| Crystal | Space group | System | lab value | Functional | Remark | Result |
|---|---|---|---|---|---|---|
| InFe₂Nb | Fm3̄m | neutral point defect In_Nb, 32-atom supercell, referenced to the pure elements | - | HSE | doubtful: it includes the strain energy of another functional's geometry | formation energy E_f 3.19 eV |
| Pd₆Sb₂P | P6̄2m | - | - | PET-MAD-S 1.6 (machine-learned potential) | - | C44 23.56 GPa; VRH Poisson's ratio 0.408; vL (polycrystal) 4.017 km/s; shear sound speed (polycrystalline) 1.584 km/s; θD from the mean sound velocity 209.8 K |
| FeSi2 | Fm-3m | (110) surface, 5.7 Å film | - | r2SCAN+rVV10 | - | electronic density of states near the Fermi level (within about 0.2 eV) 0.658 states/eV per atom |
| MnLiKCl₆ | P312 | (112̄0) face, 12.5 Å thick film | - | GGA-PBEsol | - | electron affinity 6.56 eV |
| Y3CuO6 | P-1 | (110) surface, 5.8 Å film | - | HISS | - | electron affinity 4.05 eV |
| IrNi4 | - | (100) film, about 8 Å thick ({310} on the underlying cubic axes), with Fe for the outermost Ni | - | r²SCAN | - | calculated band gap Eg 0.00 eV |
| AlPdMg₄ | - | (100)-oriented film, around 10 angstroms thick, outermost magnesium swapped out for silver | - | HSE | doubtful | electron work function 4.30 eV |
| NbTaC₂ | P31m | neutral point defect Taᵢ, 36-atom supercell, referenced to the pure elements | - | r2SCAN+SOC | doubtful: it includes the strain energy of another functional's geometry | formation energy E_f 0.87 eV |
| NiTl2PbO6 | C2 | - | - | HSE | - | electronic density of states near the Fermi level (within about 0.4 eV) 0.127 states/eV per atom |
| TiZr₂HfS₈ | P1 | point defect Br_S (site 8 of 8), substitution level 1/16 | - | r2SCAN+rVV10 | doubtful: it includes the strain energy of another functional's geometry | substitution energy E_sub 0.17 eV |
| CuPt₂Hf | Pmmn | (001) face, 9.6 Å thick film | - | r²SCAN | - | mean NN distance 2.677 Å; extent of the slab's atomic coordinates along the surface normal 7.800 Å; minimum distance between any two atoms 2.638 Å |
| bridgmanite (MgSiO₃) | - | point defect Bi_Mg, substitution level 1/8 | undoped MgSiO3 (enstatite, Pbca): band gap = 8.8 eV (300 K, normal-incidence specular reflectance) | HISS | - | calculated maximum gap around the Fermi energy 4.502 eV; calculated energy gap between occupied and unoccupied states 2.013 eV; total magnetic moment per cell 1 μB; largest atomic spin magnetic moment 0.221 μB |